DFT results

When BaLaAu<sub>3</sub> (No. 63) is calculated with r2SCAN, the interband ε2 (3 eV) is 6.0 and the interband ε2 (5 eV) is 6.8.
We ran r2SCAN on BaLa<sub>2</sub>PtO<sub>5</sub> (No. 127) and found that its bulk modulus is 125 GPa.
We ran r2SCAN on La<sub>3</sub>Mg<sub>2</sub>Zn<sub>7</sub> (No. 166) and found that its unscreened plasma energy of free electrons is 3.68 eV, its least unscreened plasma energy over polarisations is 3.33 eV, its lowest plasmon is 12.13 eV, its plasmonic quality −ε1/ε2 at 633 nm is 0.34, its sunlight absorbed by an opaque piece is 35 % and its daylight through a 10 nm film is 22 %.
When SrAgZn11 (C2/m) is calculated with r2SCAN, the interband ε2 (0.5 eV) is 111, the interband ε2 (0.75 eV) is 71, the interband ε2 (1 eV) is 48, the interband ε2 (1.25 eV) is 35, the interband ε2 (1.5 eV) is 36 and the interband ε2 (2 eV) is 26.
When Ti<sub>2</sub>MnFe (No. 225) is calculated with r2SCAN, the unscreened plasma energy of free electrons is 5.82 eV, the lowest plasmon is 15.65 eV, the sunlight absorbed by an opaque piece is 43 %, the daylight through a 10 nm film is 28 % and the mean interband ε2 from 800 to 2500 nm is 22.
We ran r2SCAN+rVV10 on Zr<sub>4</sub>GeTe<sub>4</sub> (No. 12) and found that its permittivity at 633 nm (ε1) is 5.3 and its permittivity at 633 nm (ε2) is 17.
We ran r2SCAN on TiMo2Al (F-43m) and found that its mean Bader basin volume (Ti) is 10.4 Å³, its mean Bader basin volume (Mo) is 19.7 Å³ and its mean Bader basin volume (Al) is 12.3 Å³.
When Ba2Ca2Mg (I4/mmm) is calculated with r2SCAN, the mean Bader basin volume (Ba) is 40.4 Å³, the mean Bader basin volume (Ca) is 50.4 Å³ and the mean Bader basin volume (Mg) is 51.2 Å³.